DFT results

Calculations on a two-dimensional crystal of SnSe with HSE06 yield a theoretical E_gap of 1.19 eV.
With PBE, we obtain for Cs2HBr in #123 an electron effective mass m* of 0.40 m_e.
With r2SCAN+D3(BJ)-ATM, we obtain for Zr3S2Se4 in C2/m a mean atomic volume of 25.0 Å3/atom.
Calculations on GaVO4 in Pmc21 (-3% biaxial strain in the (001) plane, other dimensions held) with PBE yield an average nearest-neighbor distance of 1.859 Å, a minimum distance from O to its nearest neighbors of 1.808 Å and a longest O bond length in the first coordination shell of 1.966 Å.
With rigid-ion Morse (force field), we obtain for MgZn3O4 in P3m1 (-1.5% biaxial strain in the (10-10) plane, other dimensions held) an elastic strain energy of 5.063 meV/atom and a mean in-plane stress (negative in compression) of -4.759 GPa.
Calculations on tetragonal LaC2 in #139 (-0.8% uniaxial strain along [001]) with PBEsol yield a strain averaged over the two transverse directions of 0.088 %.
With LDA, we obtain for Cd5S3Se2 in #160 (+2% biaxial strain in the (0001) plane) a theoretical lowest direct band-gap energy E_dir of 0.524 eV.
Calculations on TaNbC2 in P-6m2 with LDA yield an a-axis length of 3.008 Å, a cell parameter along the c axis of 5.682 Å, a ρ of 11.11 g/cm³, an average nearest-neighbor distance of 2.241 Å, a minimum distance from Nb to its nearest neighbors of 2.249 Å and a longest Nb bond length in the first coordination shell of 2.249 Å.
Calculations on a two-dimensional crystal of Zr2S3Se with PBE yield a formation energy per atom of -1.53 eV/atom.
With PET-OMat-S (machine-learned potential), we obtain for NbBiCs4Cl12 in #166 a bulk elastic modulus of 5 GPa.
With PBEsol, we obtain for AlIn2AsSb2 in #156 (at 2 GPa) a mean atomic volume of 29.5 Å3/atom.
With PBEsol, we obtain for AlGaIn2O4 in #149 a mean atomic volume of 12.2 Å3/atom.
With r2SCAN, we obtain for CdMgS2 in #156 (+1% uniaxial strain along [1-100]) a theoretical lowest direct band-gap energy E_dir of 2.455 eV.
Calculations on B6N5P in #8 with r2SCAN yield a formation energy per atom of -0.80 eV/atom.
Calculations on GaInSeTe in #160 with r2SCAN+D3(BJ) (remark: doubtful: it includes the strain energy of another functional's geometry) yield a formation energy per atom of -0.48 eV/atom.
With r2SCAN, we obtain for SnSi4Ge5 in #119 (+1.5% biaxial strain in the (001) plane) a hole effective mass (harmonic mean over directions) of 0.130 m_e, an elastic strain energy of 4.505 meV/atom and a mean in-plane stress (negative in compression) of 2.098 GPa.
With r2SCAN+rVV10, we obtain for TiNbSe3Te in #156 (-0.75% biaxial strain in the (0001) plane) an a-axis length of 3.509 Å, a cell parameter along the c axis of 12.97 Å, a ρ of 6.064 g/cm³, an average nearest-neighbor distance of 2.616 Å, a minimum distance from Nb to its nearest neighbors of 2.582 Å and a longest Nb bond length in the first coordination shell of 2.798 Å.
With HSEsol, we obtain for Ti4S5TeSe2 in Cm (on the lattice of Sn4S5TeSe2) (remark: doubtful: a control may not isolate what it is meant to, or may not be quite as described) a theoretical lowest direct band-gap energy E_dir of 0.626 eV.
Calculations on InSc6YN8 in #12 (+3% biaxial strain in the (001) plane, other dimensions held) with PBEsol yield an electron effective mass m* of 0.27 m_e.
Calculations on ZrCl4 in #13 (-3% uniaxial strain along [100], other dimensions held) with HSE06@PBE yield a theoretical lowest direct band-gap energy E_dir of 5.164 eV.
Calculations on Zr2PbSiO8 in I-4m2 with HSE06@PBE yield a theoretical E_gap of 3.82 eV.
With PBE, we obtain for Ba2TiSnO6 in P4mm (+2% biaxial strain in the (001) plane) a strain along the (001) plane normal of -1.678 %.
Calculations on AgCoRu2 in #47 with MACE-MPA-0 (machine-learned potential) yield a mean atomic volume of 14.2 Å3/atom.
Calculations on InCuF4 in #12 (-0.8% biaxial strain in the (001) plane) with PBEsol (remark: doubtful) yield a lattice constant b of 7.266 Å.
With PBE, we obtain for HfZrSe4 in #115 a ρ of 6.731 g/cm³, an average nearest-neighbor distance of 2.685 Å, an a-axis length of 4.629 Å, a cell parameter along the c axis of 6.741 Å and an avg. NN distance at the Se site (2 neighbors) of 2.685 Å.
Calculations on VTiSi4 in #22 (at 3 GPa) with PBE yield an a-axis length of 4.663 Å, a lattice constant b of 8.063 Å, a cell parameter along the c axis of 8.421 Å, a ρ of 4.430 g/cm³, an average nearest-neighbor distance of 2.489 Å and a minimum distance from Ti to its nearest neighbors of 2.507 Å.
With MACE-MPA-0 (machine-learned potential), we obtain for HgPd3 in #221 a bulk elastic modulus of 122 GPa.
With MACE-MPA-0 (machine-learned potential), we obtain for Mg2CdZnS4 in P4mm a mean atomic volume of 18.4 Å3/atom.
With PBEsol, we obtain for InScZnO4 in R3m (+1.6% biaxial strain in the (11-20) plane, other dimensions held) a hole effective mass (harmonic mean over directions) of 1.950 m_e, an elastic strain energy of 6.065 meV/atom and a mean in-plane stress (negative in compression) of 5.002 GPa.
Calculations on Sn2TiZrS8 in #12 (-3.6% biaxial strain in the (001) plane) with BLYP (remark: doubtful: the gap is so narrow that the bands may be crossed or inverted) yield a theoretical E_gap of 0.07 eV.
As measured, unstrained LaVO3 (perovskite, Pnma) has an optical gap of 1.0 eV (approximate value). With HSE06, we obtain for LaVO3 in Pm-3m (on the lattice of NdVO3) a theoretical E_gap of 0.00 eV.
Calculations on ZnAl2SnO6 in P-3m1 with PBE+D3(BJ) yield a formation energy per atom of -2.16 eV/atom.